Calculated properties

TlRbBr2 in R-3m by r2SCAN+rVV10 -> mass density 4.91 g cm⁻³, ΔE vs. competing phases 23 meV atom⁻¹, cohesive energy 2.98 eV atom⁻¹
Ni9O10 in P-1 by r2SCAN+U -> mass density 6.35 g cm⁻³
Zn2(OH)4·5H2O in C2 by r2SCAN+rVV10 -> mass density 2.42 g cm⁻³, ΔE vs. competing phases 32 meV atom⁻¹, cohesive energy 3.60 eV atom⁻¹
Li2SiTeO6 in R3 by r2SCAN -> mass density 4.48 g cm⁻³, ΔE vs. competing phases 36 meV atom⁻¹, cohesive energy 4.76 eV atom⁻¹
ThRhSi in I41md by r2SCAN -> mass density 9.64 g cm⁻³, ΔE vs. competing phases 15 meV atom⁻¹, cohesive energy 6.40 eV atom⁻¹, density of states at the Fermi level 0.64 per eV per atom
KPt2Al in P63/mmc by r2SCAN -> mass density 7.60 g cm⁻³, ΔE vs. competing phases 158 meV atom⁻¹, cohesive energy 4.47 eV atom⁻¹, density of states at the Fermi level 0.42 per eV per atom
Ir3Y5 in P6_3/mcm by r2SCAN -> mass density 9.07 g cm⁻³, ΔE vs. competing phases 49 meV atom⁻¹, cohesive energy 6.03 eV atom⁻¹, density of states at the Fermi level 0.59 per eV per atom
OsS2 in Pnnm by PBE -> mass density 8.92 g cm⁻³, ΔE vs. competing phases 22 meV atom⁻¹, cohesive energy 5.19 eV atom⁻¹ [experiment: OsS2 (Pa-3): cohesive energy 5.11 eV per atom (heats of formation); OsS2 (cubic, Pa-3): density 9.47 g/cm³]
Mn2CoKO6 in Cm by r2SCAN+U -> mass density 3.77 g cm⁻³
Se2S14I2 in P-1 by r2SCAN+D4 -> mass density 2.64 g cm⁻³
NaI in F-43m by PBE -> mass density 2.71 g cm⁻³, ΔE vs. competing phases 47 meV atom⁻¹, cohesive energy 2.43 eV atom⁻¹ [experiment: NaI (Fm-3m): density 3.67 g/cm³, cohesive energy 120.8 kcal/mol, or 2.619 eV per atom (298 K)]
InPt2Ba2 in C2/c by r2SCAN -> mass density 9.37 g cm⁻³, ΔE vs. competing phases -3 meV atom⁻¹, cohesive energy 4.41 eV atom⁻¹, density of states at the Fermi level 0.30 per eV per atom
PaCI in Pmmn by r2SCAN+rVV10 -> mass density 7.21 g cm⁻³, ΔE vs. competing phases 123 meV atom⁻¹, cohesive energy 6.16 eV atom⁻¹
CuFeF5 in C2 by r2SCAN+U -> mass density 4.30 g cm⁻³, ΔE vs. competing phases 58 meV atom⁻¹
H2SeO3 in P-1 by r2SCAN+rVV10 -> mass density 3.14 g cm⁻³, ΔE vs. competing phases 12 meV atom⁻¹, cohesive energy 3.56 eV atom⁻¹ [experiment: H2SeO3 (P212121): density 3004 kg/m³, or 3.004 g/cm³ (288 K)]
CsCrCl3 in C2/c by r2SCAN+U -> mass density 3.36 g cm⁻³, ΔE vs. competing phases -24 meV atom⁻¹